Calculated properties

Crystal; Space group; System; Theory; Remark; Result; lab value
HfGeO4; P-421m; (100) surface, 9.2 Å film; DFT-LDA; doubtful: it includes the strain energy of another functional's geometry; surface formation energy 1.47 J m-2; -
wurtzite magnesium telluride; -; Ir_Mg defect, 6.25% Ir-doped; DFT-LDA; -; "net spin magnetisation per cell 3 μB; largest on-site spin moment 1.456 μB"; -
cobalt metal(0001) slab; P6/mmm, #191; t_film = 11.2 Å; GGA-PBEsol; doubtful; "magnetocrystalline anisotropy per atom (positive favours an easy axis over an easy plane) -0.104 meV/atom; magnetocrystalline anisotropy energy per unit film area (positive for an easy axis) -1.768 mJ/m²"; -
Rh-Cu compound Rh₃Cu; I4/mmm, #139; (100)-oriented surface, t_film = 7.5 Å; HSE03; -; WF 5.07 eV; -
Sc-Pd-Cu-Ni compound ScPdCu₃Ni; R3m, #160; -; PET-OMat-S (machine-learned potential); -; "polycrystalline transverse sound velocity 2.634 km/s; Debye temperature ΘD from the average sound velocity 368.7 K"; -
scheelite-type lutetium vanadate; -; La_V defect, 25% La-doped; r2SCAN+D3(BJ)-ATM; -; "net spin magnetisation per cell 2 μB; largest on-site spin moment 0.673 μB"; -
Pb₂Sn₂SSe₃; P4mm, #99; -; GGA-PBEsol; -; average volume per atom 26.7 Å3/atom; -
carborundum(010) slab; Cm, #8; t_film = 5.9 Å; SevenNet-0 (machine-learned potential); -; surface formation energy 0.30 J m-2; SiC (hexagonal, P63mc): mean surface energy = 3 J/m²
Ir-Co-Al compound IrCoAl₂; P4/mmm, #123; (110)-oriented surface, t_film = 4.1 Å; PBEsol+DMFT; -; "maximum long-time d-shell magnetic moment in the paramagnetic phase 0.756 μB; largest instantaneous d-shell moment m_inst 1.487 μB; quasiparticle mass enhancement 2.336"; -
potassium sodium niobium selenide K₂NaNbSe₄; I4̄2m, #121; (100)-oriented surface, t_film = 15.9 Å; GGA-PBEsol; doubtful: the cells may differ in a second way, such as a distortion that only some of them made, so their differences needn't come from the stated change; electron affinity (EA) 4.05 eV; -
Y-Pd-Ga compound Y₂PdGa; Fm3̄m, #225; (110)-oriented surface, t_film = 12.4 Å; DFT-LDA; -; average DOS within approximately ±0.2 eV of the Fermi level 0.762 states/eV per atom; -
Y-Pt-Cu compound Y₂Pt₃Cu; P6₃/mmc, #194; (101̄0)-oriented surface, t_film = 9.4 Å; HSE06 hybrid DFT; -; average DOS within approximately ±0.2 eV of the Fermi level 0.397 states/eV per atom; -
Ti-Nb-Ru compound Ti₂Nb₃Ru₅; C2/m, #12; (100)-oriented surface, t_film = 12.9 Å; HSEsol; doubtful: it includes the strain energy of another functional's geometry; surface formation energy 2.75 J m-2; -
Pd-Ag compound Pd₇Ag₂; -; (101̄1) thin film, film thickness ~11 Å, {311}-oriented with respect to the parent cubic axes; r2SCAN meta-GGA; -; computed E_gap 0.00 eV; -
Na2TlAs; P21/m; (010) surface, 9.1 Å film; r2SCAN meta-GGA; -; computed smallest valence-to-conduction band gap at the same k-point 0.601 eV; -
lithium metazirconate(100) slab; Cmmm, #65; t_film = 6.3 Å; HSEsol; -; ionization potential 5.40 eV; -
Sr2Mn3As2O2; I4/mmm; (100) surface, 3.9 Å film; HSE06 hybrid DFT; -; "spin polarization near EF 39.83 %; largest on-site spin moment 4.038 μB"; -
potassium thallium sulfide KTlS; P2₁/m, #11; (100)-oriented surface, t_film = 16.7 Å; r2SCAN+SOC; -; surface formation energy 0.20 J m-2; -
MgTiZn2; Fm-3m; (110) surface, 4.5 Å film; PET-MAD-S 1.6 (machine-learned potential); -; surface formation energy 1.10 J m-2; -
silver germanide Ag₈Ge; -; (100) thin film, thickness ≈ 9 Å, Au substituted for the outermost Ag; MS0; doubtful; average DOS within approximately ±0.2 eV of the Fermi level 0.244 states/eV per atom; -
Ir-Ga-Al compound Ir₃Ga₂Al; P4/mmm, #123; -; PET-MAD-S 1.6 (machine-learned potential); -; lowest zone-center optical phonon frequency (negative if imaginary) 68.27 cm-1; -
Y-Rh-Zn compound Y₆RhZn; C2/m, #12; Ga_Zn defect, site fraction 1/4; PET-MAD-S 1.6 (machine-learned potential); -; substitutional energy -0.45 eV; -
NiVO4; C2/m; (001) surface, 6.0 Å film; r2SCAN+rVV10; -; ionization potential 7.05 eV; -
vanadium boride V₃B₂; P4/mbm, #127; In_V defect (6-fold site), site fraction 1/18; r2SCAN meta-GGA; -; "a-axis lattice constant 5.740 Å; lattice parameter c 3.050 Å; average distance from the impurity site to the 6 nearest atoms 2.409 Å; per-atom volume change ΔV/V0 2.893 %"; -